| crystal | symmetry | observed | method | ΔEf [eV per atom] |
|---|---|---|---|---|
| rubidium silver fluoride Rb2Ag2F13 | #5 | - | r2SCAN meta-GGA | -1.38 |
| calcium metaborate (CaB2O4) | #40 | CaB2O4 (Pbcn): formation enthalpy -2031 kJ/mol (298 K) | DFT (PBE) | -2.65 |